Task: estimate the LAK ΔSCF on r²SCAN geometries result for an In atom (with a share of the trapped electrons; neighbours O at 2.08, 2.15 and 2.33 Å; nearest metal Zn at 2.64 Å; 1.46 Å from the defect) at an O vacancy holding one H (charge -1; as H on metal; the missing O was bonded to 1 In, 1 Ga and 1 Zn; nearest metals In at 1.5 Å, Ga at 1.7 Å, Zn at 1.9 Å, Zn at 3.4 Å and Zn at 3.4 Å) in low-density amorphous InGaZnO<sub>4</sub> (5.24 g/cm³) (remark: not checked against measurements; a learned potential made the glass; metals trap two of the electrons, and in HSE06 such forms are almost never as stable as charge +1; without the cell's charged background, about 0.2 eV higher per unit of positive charge).
Answer: In 3d XPS binding energy shift vs. the mean over In atoms in the defect-free film -0.39 eV